| crystal | system | functional | remark | result |
|---|---|---|---|---|
| CH$_3$CH(CH$_3$)NCHCHNC(CH$_3$)CH$_3$ on the mixed nickel/silicon-terminated NiSi (111) surface | - | RPBE//rev-vdW-DF2 | the same calculation in rev-vdW-DF2 missed its lab check; the surface itself rearranges | formation energy (against CH4(g), NH3(g) and H2(g)) 9.03 eV |
| fluorine interstitial defect in a-In-Zn-O, In/Zn = 1/3 | site of a threefold-coordinated fluoride anion at charge -1, F bound to Zn at 2.04 and 2.11 Å and In at 2.56 Å, E$_F$ at the bottom of the conduction band, ½F$_2$ reference | HISS | a learned potential made the glass; not checked against measurements; one site in one model | formation energy (charge -1) -3.95 eV |
| interstitial H near the interface of amorphous SiO2 on amorphous InGaZnO4 | 1.0 Å into the amorphous InGaZnO4 from interface 1, bonded to 1 O at charge +1, bonded to 2 Ga at charge -1, Fermi level at the VBM of amorphous InGaZnO4, against H2 molecules | HISS | one site in one model; not checked against measurements | formation energy (charge +1) -4.00 eV; formation energy (charge 0) 2.57 eV; formation energy (charge -1) 4.85 eV |
| SiICH3 adsorbed on Si-terminated TaSi2(10-12) | - | optB88-vdW//rev-vdW-DF2 | the same calculation in rev-vdW-DF2 missed its lab check; some starts fell apart, so it may be short-lived | formation energy (against CH4(g), SiH4(g), HI(g) and H2(g)) -1.21 eV |
| MoO2(CH3)I adsorbed on Mo(321) | - | optB88-vdW//rev-vdW-DF2 | the same calculation in rev-vdW-DF2 missed its lab check; some starts fell apart, so it may be short-lived | formation energy (against Mo(s), CH4(g), HI(g), H2O(g) and H2(g)) -5.43 eV |
| self-trapped holes (a peroxide at charge +2) in amorphous In-Ga-Zn oxide (In:Ga:Zn = 3:1:2) | on atoms within a few Å of an O site at the top of the valence band, originally bonded to Zn at 1.86 Å, Zn at 1.92 Å, Zn at 1.96 Å, Fermi level at the conduction band minimum, against the perfect film | r²SCAN | a learned potential made the glass; not checked against measurements, and a related check on crystals missed; one site in one model; the holes would rather be in the valence band | formation energy (charge +2) 2.33 eV |
| NHCHCHN on the mixed aluminum/nickel-terminated NiAl (110) surface | - | optB88-vdW//rev-vdW-DF2 | the same calculation in rev-vdW-DF2 missed its lab check | formation energy (against NH3(g), CH4(g) and H2(g)) 2.34 eV |
| F-for-O substitution in amorphous In-Zn oxide with 1 In to every 1 Zn | mean across sites, E$_F$ at CBM, reservoirs ½F$_2$ and ½O$_2$ | HISS | a learned potential made the glass; not checked against measurements; the sites that gave a value needn't be typical; some sites trap no further electrons; some of its traps are shallow in r2SCAN, and may ionise in a larger cell | formation energy (charge -1) 0.82 eV |
| Ru(CH3)Cp adsorbed on Ru(0001) | - | optB88-vdW//rev-vdW-DF2 | the same calculation in rev-vdW-DF2 missed its lab check | formation energy (against Ru(s), CH4(g) and H2(g)) 5.48 eV |
| holes self-trapped as a peroxide in the +2 charge state in amorphous indium gallium oxide (In:Ga atomic ratio 3:1) | residing within a few Å of oxygen at the upper edge of the valence band, initially bound to indium at 2.01, 2.09 and 2.11 Å, E$_F$ at the bottom of the conduction band, relative to the film without defects | DD-PBE0 | a learned potential made the glass; not checked against measurements, and a related check on crystals missed; one site in one model | formation energy (charge +2) 2.95 eV |
| adsorbed CH$_2$OH on Pt(111) | - | r²SCAN+rVV10//rev-vdW-DF2 | the same calculation in rev-vdW-DF2 missed its lab check | formation energy (against CH4(g), H2O(g) and H2(g)) 0.78 eV |
| adsorbed CH$_3$CH(CH$_3$)NCHCNC(CH$_3$)CH$_3$ on Ni(111) | - | rev-vdW-DF2 | this method missed its lab check | formation energy (against CH4(g), NH3(g) and H2(g)) 6.32 eV |